[PBE0-D3(BJ)] gaseous SCl2: central-atom-to-ligand S-Cl distance = 2.009 Å, IAO net atomic charge on the central sulfur atom = 0.25 e, q_Bader(S), central atom = 0.46 e
[ωB97X-D3(BJ)] gaseous SCl, name: sulfur monochloride: interatomic distance d(S-Cl) = 1.970 Å